First-principles data

With GAM, we obtain for a neutral vacancy on the Ca sublattice in Ca2Ge3MgZn4 in P-4m2 (relative to the pure elements, supercell of 30 atoms) (remark: doubtful: it includes the strain energy of another functional's geometry) a ΔE_f of 1.64 eV.

Calculations on B on the C site in AuCIrSr2 in P4/mmm (sublattice concentration 1/6) with SevenNet-0 (machine-learned potential) yield a ΔE_sub of 0.30 eV.

With DFT-LDA, we obtain for Ag on the Ti site in Mn4MoTi in F-43m (sublattice concentration 1/4) (remark: doubtful: it includes the strain energy of another functional's geometry) a ΔE_sub of 1.76 eV.

With r2SCAN meta-GGA, we obtain for In on the Mg site in H5MgRb3 in I4/mcm (sublattice concentration 1/4) a ΔE_sub of 2.46 eV.

Calculations on a (110)-oriented Ag4Pd5Pt surface in P4/mmm (5.9 Å slab) with r2SCAN meta-GGA yield a vacuum work function of 4.81 eV.

Calculations on Rh2InP in Pmmn with r2SCAN meta-GGA yield a DOS within ~0.2 eV of E_F of 0.284 states/eV per atom.

With PET-MAD-S 1.6 (machine-learned potential), we obtain for Cu4Cd2Si2Te3Se5 in Cm a Voigt–Reuss–Hill shear modulus of 17.21 GPa, an E_VRH of 46.42 GPa, a Γ-point frequency of the computational cell's topmost phonon branch of 374.9 cm⁻¹, a ΔH_mix relative to Cu2CdSiTe4 (Aem2) and Cu2CdSiSe4 (Aem2) of 13.00 meV atom⁻¹, a Poisson's ratio from the Hill-averaged bulk and shear moduli of 0.348 and a longitudinal sound velocity v_l (polycrystalline) of 3.675 km s⁻¹.

With r2SCAN+SOC, we obtain for La2Sc2In2O in I4/mmm (remark: doubtful: the average over energy may be far from the value at the Fermi level itself, and can even change the other way) a DOS within ~0.4 eV of E_F of 0.562 states/eV per atom.

Calculations on a neutral K vacancy (6-fold site) in K4CdCl6 in R-3c (44-atom cell) with r2SCAN meta-GGA yield an average outward displacement of the defect's nearest neighbors of 0.048 Å and a largest displacement of a host atom of 0.110 Å.

Calculations on a (10-10)-oriented Co3FePd2 surface in P-3m1 (6.8 Å slab) with r2SCAN+rVV10 yield a vacuum work function of 4.73 eV.

With DFT (PBEsol), we obtain for a neutral Sr-on-Gd antisite defect in double perovskite GdO6RuSr2 (relative to the pure elements, supercell of 40 atoms) (remark: not the ground state) a ΔE_f of 3.04 eV.

With r2SCAN meta-GGA, we obtain for Ag substituting for Au in Ba2Au in P-3m1 (1 in 9) a ΔE_sub of 1.33 eV.

Calculations on Al on the Zn site in AsNiZn in F-43m (sublattice concentration 1/8) with HSE06 hybrid DFT yield a DOS within ~0.4 eV of E_F of 0.318 states/eV per atom.

Calculations on a (010)-oriented CSi6Sn surface in Cm (5.5 Å slab) with TPSS yield a VBM depth below vacuum of 4.88 eV.

With r2SCAN meta-GGA, we obtain for Ni on the Zn site in Ge2LaPdZn in I-4m2 (sublattice concentration 1/5) a ΔE_sub of -0.05 eV.

With DFT-LDA, we obtain for Ti on the vanadium site in Cu3S4V in I-42m (sublattice concentration 1/4) a calculated highest occupied to lowest unoccupied eigenvalue gap of 0.000 eV.

With r2SCAN meta-GGA, we obtain for Mo on the Ta site in monoclinic lanthanum tantalate (sublattice concentration 1/4) a unit-cell parameter a of 7.665 Å, a lattice constant b of 5.555 Å, a c-axis length of 7.833 Å, a ⟨d_NN⟩ (dopant site, 6-fold coordination) of 1.984 Å and an atomic volume change ΔΩ/Ω_0 of -0.382 %.

With HISS+SOC, we obtain for a (10-11)-oriented hexagonal lanthanum oxide surface in P-3m1 (8.9 Å slab) an EA of 0.77 eV. Experiment gives La2O3 (P-3m1) an electron affinity of 1.9 eV.

Calculations on a neutral F interstitial in Ba2BrF2I in P4mm (24-atom simulation cell) with MS1 (remark: doubtful) yield a cell spin magnetic moment of 0.333 μB and a maximum atom-resolved spin moment of 0.099 μB.

Calculations on BiNaRbTl in R3m with TM (remark: doubtful: it includes the strain energy of another functional's geometry) yield a formation energy from the elements of -0.24 eV atom⁻¹.

Calculations on a (110)-oriented InNb3 surface in P4/mmm (4.8 Å slab) with HSE06 hybrid DFT yield a vacuum work function of 4.60 eV.

Calculations on Pb on the Au site in yuanjiangite (AuSn) (sublattice concentration 1/16) with r2SCAN meta-GGA yield a ΔE_sub of 1.33 eV.

Calculations on the (100) surface of Ti2Ni2Al in P4/mbm (10.1 Å film) with HSE06 hybrid DFT yield a vacuum work function of 3.84 eV.

With HSE12, we obtain for a (110)-oriented CoNi5 surface in P4/mmm (3.5 Å slab) a calculated bandgap energy of 0.00 eV.

Calculations on Ta on the W site in tungsten diarsenide (WAs2) in C2/m (Ta doping level: 16.7%) with v2-sregTM yield a DOS within ~0.4 eV of E_F of 0.420 states/eV per atom.

With HSE06 hybrid DFT, we obtain for Rh on the W site in Al5W in P6_322 (sublattice concentration 1/8) a DOS within ~0.4 eV of E_F of 0.177 states/eV per atom.

With DFT-LDA, we obtain for the (010) surface of Sc2Te3 in P21/m (4.1 Å film) an EA of 4.65 eV.

Calculations on LaNaNiO6W in P2_1/m with r2SCAN meta-GGA yield a calculated maximum bandgap in the neighbourhood of the Fermi energy of 2.474 eV and a calculated highest occupied to lowest unoccupied eigenvalue gap of 2.474 eV.

With WC, we obtain for Mo on the Ta site in SiTaW in Pnma (sublattice concentration 1/8) a DOS within ~0.4 eV of E_F of 0.603 states/eV per atom.

Calculations on a neutral Au-on-Mg antisite defect in Au4MgScZn2 in R-3m (32-atom simulation cell) with OFR2 yield a DOS within ~0.4 eV of E_F of 0.360 states/eV per atom.

With r2SCAN+rVV10, we obtain for Sb on the Se site (site 2 of 2) in Mg2SeTe in Cm (sublattice concentration 1/12) a cell spin magnetic moment of 1 μB and a maximum atom-resolved spin moment of 0.360 μB.

Calculations on K on the Sr site in perovskite strontium hafnium sulfide (sublattice concentration 1/8) with r2SCAN meta-GGA (remark: doubtful) yield a ΔE_sub of 3.72 eV.